First-principles data

| compound | symmetry | functional | result |
|---|---|---|---|
| barium tantalum vanadium oxide Ba$_3$Ta$_2$VO$_9$ | P-3m1, #164 | DFT-HSE06 | calculated band gap 1.8 eV |
| zinc tungsten nitride ZnWN$_2$ | P6$_3$/mmc, #194 | DFT-r2SCAN | energy of formation -0.4 eV per atom |
| Be$_3$Ga$_4$AlSi$_3$BN$_{12}$ | Pc, #7 | DFT-r2SCAN | mean electron mass 0.41 electron masses |
| MoTe2O7 | P21/c | an optimally tuned hybrid with spin-orbit coupling | calculated band gap 4.7 eV |